Calculated properties

Cobalt replacing titanium in antiferrodistortive SrTiO3 (charge 0, spin 1/2, about C1 symmetry, nucleus: Sr with 12 O at 2.68 to 2.83 Å, 3.33 Å from the atom with the most spin) was studied in r2SCAN on HSE06 geometries (remark: some of the distortion may be the host's own), where its ⁸⁷Sr quadrupolar coupling constant C_Q equals -4.47 MHz and its local spin population from Voronoi analysis equals 0.002 electrons.